Calculations on PtNi3Ge2Si2 [Pm] (+2% uniaxial strain along [001]) with MACE-MPA-0 (machine-learned potential) yield a strain energy Es of 1.834 meV atom⁻¹ and a uniaxial stress (tension positive) of 2.170 GPa. With GGA-PBE, we obtain for SrCuSb [P63/mmc] (-1% uniaxial strain along [0001]) a volume per atom of 26 A^3/atom. With HSE06@PBE, we obtain for MgHF [F-43m] a computed smallest valence-to-conduction band gap at the same k-point of 5.739 eV. With GGA-PBEsol, we obtain for BiFeO3 [R3m] (under an applied pressure of 8 GPa) a magnetization M of 0.5 Bohr magnetons per atom. When BiFeO3 (perovskite) is measured, the saturation moment per atom is 0.01 μB (in a saturating field, 5 K, weak ferromagnetism of canted antiferromagnet, epitaxial film, SQUID magnetometry). Calculations on InN [P-6m2] with GGA-PBEsol yield a ρ of 8.251 g/cm^3, a mean NN distance of 2.355 Å, a lattice parameter a of 3.209 Å, a unit-cell edge length c of 2.907 Å and a minimum pair distance r_min around In sites of 2.355 Å. Experiment gives InN (P63mc) a density of 6.81 g/cm³ (298 K). Calculations on Ba2ZrSnO6 [P4/mmm] (+3% uniaxial strain along [001]) with GGA-PBEsol yield a static k value of 43. With r²SCAN, we obtain for GeO4Ti [F-43m] (under an applied pressure of 3 GPa) a lowest ω_opt(Γ) (< 0 if imaginary) of -108.0 cm-1. Calculations on ordered Mg0.25Zn0.75Sn0.5Si0.5N2 [C2] with GGA-PBE yield a me* of 0.19 m_0. With GGA-PBE, we obtain for AsBeLi [P6_3/mmc] (constrained to the LiBeSb lattice) a static k value of 43. Calculations on In2Mg2O5 [P6_3/mmc] ((11-20) in-plane biaxial strain of -2%) with r²SCAN yield a lattice parameter a of 3.416 Å, a unit-cell edge length c of 22.20 Å, a ρ of 5.197 g/cm^3, a mean NN distance of 1.999 Å, a shortest In–neighbor distance in the first coordination shell of 1.991 Å and a longest In–X distance (X = first-shell neighbor) of 2.256 Å. Calculations on MoTe4Ti [Pmn2_1] with r2SCAN+rVV10 (remark: doubtful: it includes the strain energy of another functional's geometry) yield an E_form of -0.4 eV/atom. With PET-OMat-S (machine-learned potential), we obtain for Li5OP [F-43m] a volume per atom of 15 A^3/atom. With GGA-PBEsol, we obtain for TiTaSi4 [F222] (-2% biaxial strain in the (010) plane) a volume per atom of 14 A^3/atom. With GGA-PBE, we obtain for a 2D form of GeSSb2Te3 (uniaxial strain of +3% in the sheet plane, transverse to the shortest primitive vector, no Poisson relaxation) (remark: doubtful: the k-points may have missed a band edge, or a crossing of bands) a hole effective mass mh* harmonically averaged over directions of 0.296 m_0. With r²SCAN, we obtain for ordered Ge0.25Si0.75O2 [C2] ((001) in-plane biaxial strain of -1%) a lattice parameter a of 6.997 Å, a cell length b of 6.989 Å, a unit-cell edge length c of 6.923 Å, a ρ of 2.795 g/cm^3, a mean NN distance of 1.626 Å and a shortest Ge–neighbor distance in the first coordination shell of 1.738 Å. With PBE+D3, we obtain for AlB3N4 [R3m] a volume per atom of 7 A^3/atom.